Computed values

According to rev-vdW-DF2, Bi$_{2}$S$_{3}$ (bismuth sulfide) (R$\bar{3}$m) has a lowest optical phonon at the zone centre (negative if imaginary) of 41.83 cm⁻¹.

At the PBE level, ordered Ge$_{0.25}$Si$_{0.75}$ (P$\bar{4}$m2) shows a lowest optical phonon at the zone centre (negative if imaginary) of 122.3 cm⁻¹.

According to MACE-MPA-0 (machine-learned potential), ScBN$_{2}$ (P4/mmm) has a lowest optical phonon at the zone centre (negative if imaginary) of -755.4 cm⁻¹.

At the PET-MAD-S 1.6+D3(BJ) (machine-learned potential) level, ordered Sc$_{0.8}$In$_{0.2}$N (I4/mmm) shows a lowest optical phonon at the zone centre (negative if imaginary) of 119.7 cm⁻¹.

According to PET-MAD-S 1.6 (machine-learned potential), AgCuIn$_{2}$ (Pmm2) has a lowest optical phonon at the zone centre (negative if imaginary) of 41.84 cm⁻¹.

At the r2SCAN level, BaAlSi (P$\bar{6}$m2) (-1% biaxial strain in the (0001) plane) shows a lowest optical phonon at the zone centre (negative if imaginary) of 114.4 cm⁻¹.

At the GFN1-xTB (tight binding) level, In3GaN3As (P3m1) shows a lowest optical phonon at the zone centre (negative if imaginary) of 23.07 cm⁻¹.

According to PBE, CaLaTi2O6 (Fm-3m) has a lowest optical phonon at the zone centre (negative if imaginary) of -186.8 cm⁻¹.

At the PBEsol level, In$_{3}$P$_{2}$Sb (I$\bar{4}$m2) (at 4.5 GPa) shows a lowest optical phonon at the zone centre (negative if imaginary) of 32.45 cm⁻¹.

At the PBEsol level, cubic CsGeI3 (Pm-3m) shows a lowest optical phonon at the zone centre (negative if imaginary) of -31.93 cm⁻¹.

According to Tersoff (force field), B4 zinc oxide (+1.5% uniaxial strain along [11-20]) has a lowest optical phonon at the zone centre (negative if imaginary) of 135.6 cm⁻¹.

According to MACE-MPA-0 (machine-learned potential), ordered Al$_{0.75}$In$_{0.25}$ (Pm$\bar{3}$m) (-1.5% biaxial strain in the (111) plane) has a lowest optical phonon at the zone centre (negative if imaginary) of 99.75 cm⁻¹.

According to PET-OMAD-S (machine-learned potential), dhcp aluminum (at 1.5 GPa) has a lowest optical phonon at the zone centre (negative if imaginary) of 96.99 cm⁻¹.

According to PBE, ordered Hg$_{0.25}$Zn$_{0.75}$S (P3m1) (+0.75% biaxial strain in the (0001) plane) has a lowest optical phonon at the zone centre (negative if imaginary) of 32.38 cm⁻¹.

According to PBEsol, wurtzite CdS (P63mc) has a lowest optical phonon at the zone centre (negative if imaginary) of 37.44 cm⁻¹.

According to MACE-MPA-0 (machine-learned potential), TiZr$_{2}$O$_{6}$ (Immm) (at 3 GPa) has a lowest optical phonon at the zone centre (negative if imaginary) of -128.7 cm⁻¹.

At the GFN1-xTB (tight binding) level, Pb$_{3}$CdSeTe$_{3}$ (Amm2) shows a lowest optical phonon at the zone centre (negative if imaginary) of 26.32 cm⁻¹.

At the SevenNet-l3i5 (machine-learned potential) level, ordered Ga$_{0.8}$Al$_{0.2}$As$_{0.6}$Sb$_{0.4}$ (Cm) shows a lowest optical phonon at the zone centre (negative if imaginary) of 55.06 cm⁻¹.

At the PET-MAD-S 1.6 (machine-learned potential) level, WMo (Cmmm) shows a lowest optical phonon at the zone centre (negative if imaginary) of 128.5 cm⁻¹.

At the PBE level, marcasite-type ruthenium diantimonide (Pnnm) (+1.2% biaxial strain in the (001) plane) shows a lowest optical phonon at the zone centre (negative if imaginary) of 84.95 cm⁻¹.

At the GFN1-xTB (tight binding) level, ordered In$_{0.5}$Ga$_{0.5}$N (P3m1) shows a lowest optical phonon at the zone centre (negative if imaginary) of 78.80 cm⁻¹.

At the PET-OMAD-S (machine-learned potential) level, TiHfCN (P4/mmm) (+0.8% uniaxial strain along [001]) shows a lowest optical phonon at the zone centre (negative if imaginary) of 217.8 cm⁻¹.

According to LDA, wurtzite indium antimonide (P6$_{3}$mc) (+3% biaxial strain in the (11-20) plane, other dimensions held) has a lowest optical phonon at the zone centre (negative if imaginary) of 34.39 cm⁻¹.

According to PET-OMAD-S (machine-learned potential), Pt8In2P (P4/mmm) has a lowest optical phonon at the zone centre (negative if imaginary) of 43.96 cm⁻¹.